{"formula": "Mo2Rh3Co3", "sg": "P-6m2, #187", "xc": "HSE03", "DOS near EF (about ±0.4 eV) [states/eV per atom]": 0.496, "degree of spin polarisation around EF [%]": -3.63, "largest single-site spin moment (m_max) [μB]": 1.945}
{"formula": "Ti3Ir2NiInAl2", "sg": "Amm2, #38", "xc": "r2SCAN+rVV10", "DOS near EF (about ±0.4 eV) [states/eV per atom]": 0.352}